Computed values

Compound; System; Functional; Remark; Result
3-atom Bi cluster on clean Ge(100), p(2×2) asymmetric-dimer reconstruction; putative global minimum, unreacted with the surface; DFT-PBEsol; "the same calculation in r2SCAN+rVV10 missed its lab check; may include a change of the surface itself"; "energy released per atom when isolated adatoms aggregate into the cluster (positive if exothermic) 0.42 eV; E_detach (one atom to an isolated adatom) -0.02 eV; average binding energy per atom of the supported cluster, free-atom reference (positive = bound) 3.04 eV"
4-atom Bi cluster on clean Si(100), p(2×2) asymmetric-dimer reconstruction; putative global minimum, unreacted with the surface; HSE06+D3(BJ)//r2SCAN+rVV10; the same calculation in r2SCAN+rVV10 missed its lab check; "energy released per atom when isolated adatoms aggregate into the cluster (positive if exothermic) 0.61 eV; average binding energy per atom of the supported cluster, free-atom reference (positive = bound) 3.45 eV; fragmentation energy into adsorbed clusters of 2 and 2 atoms -0.57 eV"
4-atom rhenium cluster on the (111) surface of platinum; putative global minimum, unreacted with the surface; RPBE; the same calculation in r2SCAN+rVV10 missed its lab check; "energy released per atom when isolated adatoms aggregate into the cluster (positive if exothermic) 0.94 eV; E_detach (one atom to an isolated adatom) 1.54 eV; excess energy per atom relative to the bulk metal 1.58 eV; average binding energy per atom of the supported cluster, free-atom reference (positive = bound) 5.46 eV; fragmentation energy into adsorbed clusters of 2 and 2 atoms 2.09 eV"
Sn_4/SiO2(101) (α-cristobalite, 2.4 OSiMe3 nm⁻², 2.4 OH nm⁻²); putative global minimum, unreacted with the surface; r2SCAN+rVV10; "this method missed its lab check; an atom lies within the surface; may include a change of the surface itself; includes the cost of raising sunken adatoms to the surface"; "energy released per atom when isolated adatoms aggregate into the cluster (positive if exothermic) 1.72 eV; E_detach (one atom to an isolated adatom) 2.96 eV"
Sb_4/4H-SiC(0001) with each topmost Si atom capped by one H; putative global minimum, unreacted with the surface; DFT-PBEsol; "the same calculation in r2SCAN+rVV10 missed its lab check; rests on an intact structure that is metastable against reacting with the surface"; "energy released per atom when isolated adatoms aggregate into the cluster (positive if exothermic) 2.59 eV; E_detach (one atom to an isolated adatom) 4.29 eV"
a 5-atom Pd cluster on Rh(111); lowest form found, unreacted with the surface; RPBE; the same calculation in r2SCAN+rVV10 missed its lab check; "energy released per atom when isolated adatoms aggregate into the cluster (positive if exothermic) 0.27 eV; average binding energy per atom of the supported cluster, free-atom reference (positive = bound) 2.95 eV; fragmentation energy into adsorbed clusters of 3 and 2 atoms 0.59 eV"
molybdenum cluster (n = 2) on a bare GaN(10-10) substrate; putative global minimum, unreacted with the surface; DFT-PBEsol; "the same calculation in r2SCAN+rVV10 missed its lab check; the intact adatom is only metastable"; "energy released per atom when isolated adatoms aggregate into the cluster (positive if exothermic) 1.21 eV; E_detach (one atom to an isolated adatom) 2.42 eV"
a 3-atom Au cluster on Mo(110), with half a layer of O in threefold hollows (2×1); lowest form found, unreacted with the surface; RPBE; the same calculation in r2SCAN+rVV10 missed its lab check; "energy released per atom when isolated adatoms aggregate into the cluster (positive if exothermic) 0.11 eV; E_detach (one atom to an isolated adatom) 0.22 eV; excess energy per atom relative to the bulk metal 0.13 eV; average binding energy per atom of the supported cluster, free-atom reference (positive = bound) 2.33 eV"